compound  space group  theory  result  expt.
BeZnSeTe  R3m  DFT (PBE)  density ρ 5.037 g/cm^3; avg. NN distance r_NN 2.353 Å; cell parameter a 4.036 Å; c-axis lattice parameter 19.70 Å; mean Be-site bond distance (CN = 4) 2.409 Å  -
β-NiZn  Pm-3m  DFT (PBEsol)  density ρ 8.941 g/cm^3; avg. NN distance r_NN 2.464 Å; cell parameter a 2.846 Å; mean Ni-site bond distance (CN = 8) 2.464 Å  a = 2.914 Å (β, CsCl (B2) type, high-temperature phase, near-equiatomic, not retained by quenching, X-ray diffraction)
In3GaScN5  R3m, no. 160  DFT (PBE)  density ρ 5.873 g/cm^3; avg. NN distance r_NN 2.102 Å; cell parameter a 3.485 Å; c-axis lattice parameter 42.67 Å; mean Sc-site bond distance (CN = 4) 2.109 Å  -
SrPbCd4O6  Cmmm, no. 65  DFT (PBE)  density ρ 6.807 g/cm^3; avg. NN distance r_NN 2.263 Å; cell parameter a 4.566 Å; cell parameter along the b axis 12.79 Å; c-axis lattice parameter 7.019 Å; mean Cd-site bond distance (CN = 4) 2.235 Å  -
LaYbTi2O6  P4/mmm, no. 123  DFT (PBE)  density ρ 7.023 g/cm^3; avg. NN distance r_NN 2.105 Å; cell parameter a 3.905 Å; c-axis lattice parameter 7.808 Å; mean Yb-site bond distance (CN = 12) 2.767 Å  -
TaO2 (tantalum dioxide)  I41/amd, no. 141  DFT (r2SCAN)  density ρ 9.995 g/cm^3; avg. NN distance r_NN 2.009 Å; cell parameter a 4.017 Å; c-axis lattice parameter 8.769 Å; mean Ta-site bond distance (CN = 6) 2.056 Å  TaO2 (phase not stated): density = 10 g/cm³ (tetragonal)
Pb3Zr2S7  I4/mmm, no. 139  DFT (PBEsol)  density ρ 5.823 g/cm^3; avg. NN distance r_NN 2.598 Å; cell parameter a 4.942 Å; c-axis lattice parameter 24.02 Å; first-shell ⟨d⟩ at the S site 2.482 Å  -
Sn2SeS  Pmc21, no. 26  rev-vdW-DF2  density ρ 5.560 g/cm^3; avg. NN distance r_NN 2.695 Å; cell parameter a 4.106 Å; cell parameter along the b axis 4.420 Å; c-axis lattice parameter 11.47 Å; mean Sn-site bond distance (CN = 3) 2.745 Å  -